Calculated properties

Formula, Symmetry, System, Theory, Remark, Electron effective mass [m_e]
Cs2SiF6, Fm-3m, -, DFT-LDA, -, 0.56
ordered Ga0.75Al0.125In0.125Se0.5S0.5, "Cm, No. 8", -, rev-vdW-DF2, -, 0.15
LaH2I, "P-3m1, No. 164", -, HSE06+D3, -, 0.82
In2Te5(II), "C2/c, No. 15", -, r2SCAN+D3(BJ), "doubtful: the cells may differ in a second way, such as a distortion that only some of them made, so their differences needn't come from the stated change", 0.42
magnesium tantalum oxide (Mg2Ta2O7), "P-1, No. 2", -, r²SCAN, -, 1.50
BiSr8Sb3O2, "Amm2, No. 38", -, r²SCAN, -, 0.24
NaCl-type BaPo, -, -, HSE, -, 0.35
N2S3Cl2, "P2_1, No. 4", "two-dimensional structure, 1 monolayer", r2SCAN+D3(BJ), -, 0.85
MgTl2SiSe4, I-42m, -, TASK, -, 0.34
sodium magnesium aluminum selenide (NaMg2AlSe4), "I-42m, No. 121", -, HSE, -, 0.22
ordered Cd0.6Hg0.4Se0.2Te0.8, "Imm2, No. 44", -, r2SCAN+D3(BJ), -, 0.04
tin cadmium mercury sulfide (SnCdHg2S4), "I-4, No. 82", -, DFT-LDA, -, 0.34
Ga2MgSe2Te2, "P1, No. 1", -, r²SCAN, -, 0.20
SrPO3F, "P2_1/c, No. 14", -, vdW-DF3-opt1, -, 0.48
TiHf2S3Se3, "R3, No. 146", -, MS2, -, 0.60
HfBa2S2Se2, "I4/mmm, No. 139", -, GGA-PBEsol, doubtful, 0.24
InAlSe3, R3m, -, DFT-LDA, -, 0.11
Cd2MgSSe2, "P3m1, No. 156", -, HISS+SOC, -, 0.23
Cd2HgZn2S5, Cm, -, r2SCAN+D3(BJ)-ATM, -, 0.15
ScPb2BiO6, P21/c, -, r2SCAN+rVV10, doubtful, 0.55
zinc molybdenum oxide (ZnMoO4), "C2/c, No. 15", -, r²SCAN, -, 3.96
tungsten telluride (WTe2), "P-6m2, No. 187", "two-dimensional structure, 3-layer", TASK, -, 0.29
ordered Al0.5Ga0.5Te, "Cm, No. 8", -, DFT-LDA, doubtful, 0.24
Ca4N2BrI, R-3m, -, HSE, -, 0.54